Calculations on gaseous ZnMe(OEt) (name: ethoxo(methyl)zinc) with ωB97M-V//ωB97X-D3(BJ) (remark: the ion is at best metastable) yield a contribution of zinc 4s atomic orbitals to the molecular orbital holding the excess electron in the relaxed anion of 41 %, a contribution of carbon 2p atomic orbitals to the molecular orbital holding the excess electron in the relaxed anion of 11 %, a contribution of oxygen 2p atomic orbitals to the molecular orbital holding the excess electron in the relaxed anion of 5 %, a contribution of carbon 2s atomic orbitals to the molecular orbital holding the excess electron in the relaxed anion of 5 %, an excess-electron MO fraction outside the free atoms' occupied AO shells (optimized anion) of 35 % and a r_rms (added-electron orbital, anion at its optimized geometry) of 2.5 angstrom.
Calculations on gaseous ZnEt(OSiH3) (name: ethyl(siloxo)zinc) with ωB97M-V//ωB97X-D3(BJ) yield a contribution of zinc 4s atomic orbitals to the molecular orbital holding the excess electron in the relaxed anion of 43 %, a contribution of carbon 2p atomic orbitals to the molecular orbital holding the excess electron in the relaxed anion of 13 %, a contribution of carbon 2s atomic orbitals to the molecular orbital holding the excess electron in the relaxed anion of 5 %, a contribution of oxygen 2p atomic orbitals to the molecular orbital holding the excess electron in the relaxed anion of 5 %, an excess-electron MO fraction outside the free atoms' occupied AO shells (optimized anion) of 28 % and a r_rms (added-electron orbital, anion at its optimized geometry) of 2.3 angstrom.
With ωB97M-V//ωB97X-D3(BJ), we obtain for gaseous ZnPh (name: phenylzinc) a contribution of zinc 4s atomic orbitals to the molecular orbital holding the excess electron in the relaxed anion of 52 %, a contribution of carbon 2p atomic orbitals to the molecular orbital holding the excess electron in the relaxed anion of 22 %, a contribution of carbon 2s atomic orbitals to the molecular orbital holding the excess electron in the relaxed anion of 9 %, an excess-electron MO fraction outside the free atoms' occupied AO shells (optimized anion) of 15 % and a r_rms (added-electron orbital, anion at its optimized geometry) of 2.2 angstrom.
With ωB97M-V//ωB97X-D3(BJ), we obtain for gaseous Zn(OSiMe3) (name: (trimethylsiloxo)zinc) a contribution of zinc 4s atomic orbitals to the molecular orbital holding the excess electron in the relaxed anion of 75 %, a contribution of oxygen 2p atomic orbitals to the molecular orbital holding the excess electron in the relaxed anion of 12 %, an excess-electron MO fraction outside the free atoms' occupied AO shells (optimized anion) of 8 % and a r_rms (added-electron orbital, anion at its optimized geometry) of 2.0 angstrom.
Calculations on gaseous ZnEt(OEt) (name: ethoxo(ethyl)zinc) with ωB97M-V//ωB97X-D3(BJ) (remark: the ion is at best metastable) yield a contribution of zinc 4s atomic orbitals to the molecular orbital holding the excess electron in the relaxed anion of 40 %, a contribution of carbon 2p atomic orbitals to the molecular orbital holding the excess electron in the relaxed anion of 12 %, a contribution of oxygen 2p atomic orbitals to the molecular orbital holding the excess electron in the relaxed anion of 5 %, a contribution of carbon 2s atomic orbitals to the molecular orbital holding the excess electron in the relaxed anion of 5 %, an excess-electron MO fraction outside the free atoms' occupied AO shells (optimized anion) of 34 % and a r_rms (added-electron orbital, anion at its optimized geometry) of 2.4 angstrom.
With ωB97M-V//ωB97X-D3(BJ), we obtain for gaseous ZnEtI (name: ethyliodozinc) a contribution of zinc 4s atomic orbitals to the molecular orbital holding the excess electron in the relaxed anion of 45 %, a contribution of carbon 2p atomic orbitals to the molecular orbital holding the excess electron in the relaxed anion of 14 %, a contribution of iodine 5p atomic orbitals to the molecular orbital holding the excess electron in the relaxed anion of 10 %, a contribution of carbon 2s atomic orbitals to the molecular orbital holding the excess electron in the relaxed anion of 5 %, an excess-electron MO fraction outside the free atoms' occupied AO shells (optimized anion) of 24 % and a r_rms (added-electron orbital, anion at its optimized geometry) of 2.4 angstrom.
With ωB97M-V//ωB97X-D3(BJ), we obtain for gaseous ZnCl(NMe2) (name: chloro(dimethylamido)zinc) a contribution of zinc 4s atomic orbitals to the molecular orbital holding the excess electron in the relaxed anion of 53 %, a contribution of chlorine 3p atomic orbitals to the molecular orbital holding the excess electron in the relaxed anion of 9 %, a contribution of nitrogen 2p atomic orbitals to the molecular orbital holding the excess electron in the relaxed anion of 6 %, a contribution of nitrogen 2s atomic orbitals to the molecular orbital holding the excess electron in the relaxed anion of 4 %, an excess-electron MO fraction outside the free atoms' occupied AO shells (optimized anion) of 23 % and a r_rms (added-electron orbital, anion at its optimized geometry) of 2.1 angstrom.
Calculations on gaseous ZnBr (name: zinc monobromide) with ωB97M-V//ωB97X-D3(BJ) yield a contribution of zinc 4s atomic orbitals to the molecular orbital holding the excess electron in the relaxed anion of 60 %, a contribution of bromine 4p atomic orbitals to the molecular orbital holding the excess electron in the relaxed anion of 33 %, an excess-electron MO fraction outside the free atoms' occupied AO shells (optimized anion) of 6 % and a r_rms (added-electron orbital, anion at its optimized geometry) of 2.3 angstrom.
Calculations on gaseous ZnH(SiH3) (name: hydrido(silyl)zinc) with ωB97M-V//ωB97X-D3(BJ) yield a contribution of zinc 4s atomic orbitals to the molecular orbital holding the excess electron in the relaxed anion of 27 %, a contribution of silicon 3p atomic orbitals to the molecular orbital holding the excess electron in the relaxed anion of 15 %, a contribution of hydrogen 1s atomic orbitals to the molecular orbital holding the excess electron in the relaxed anion of 14 %, a contribution of silicon 3s atomic orbitals to the molecular orbital holding the excess electron in the relaxed anion of 5 %, an excess-electron MO fraction outside the free atoms' occupied AO shells (optimized anion) of 39 % and a r_rms (added-electron orbital, anion at its optimized geometry) of 2.5 angstrom.
With ωB97M-V//ωB97X-D3(BJ), we obtain for gaseous ZnH(NMe2) (name: (dimethylamido)hydridozinc) (remark: the ion is at best metastable) a contribution of zinc 4s atomic orbitals to the molecular orbital holding the excess electron in the relaxed anion of 36 %, a contribution of hydrogen 1s atomic orbitals to the molecular orbital holding the excess electron in the relaxed anion of 17 %, an excess-electron MO fraction outside the free atoms' occupied AO shells (optimized anion) of 39 % and a r_rms (added-electron orbital, anion at its optimized geometry) of 2.3 angstrom.
With ωB97M-V//ωB97X-D3(BJ), we obtain for gaseous ZnMe(CF3) (name: methyl(trifluoromethyl)zinc) a contribution of zinc 4s atomic orbitals to the molecular orbital holding the excess electron in the relaxed anion of 41 %, a contribution of carbon 2p atomic orbitals to the molecular orbital holding the excess electron in the relaxed anion of 14 %, a contribution of carbon 2s atomic orbitals to the molecular orbital holding the excess electron in the relaxed anion of 9 %, an excess-electron MO fraction outside the free atoms' occupied AO shells (optimized anion) of 34 % and a r_rms (added-electron orbital, anion at its optimized geometry) of 2.3 angstrom.
Calculations on gaseous ZnCl2 (name: zinc dichloride) with ωB97M-V//ωB97X-D3(BJ) yield a contribution of zinc 4s atomic orbitals to the molecular orbital holding the excess electron in the relaxed anion of 56 %, a contribution of chlorine 3p atomic orbitals to the molecular orbital holding the excess electron in the relaxed anion of 23 %, an excess-electron MO fraction outside the free atoms' occupied AO shells (optimized anion) of 17 % and a r_rms (added-electron orbital, anion at its optimized geometry) of 2.1 angstrom.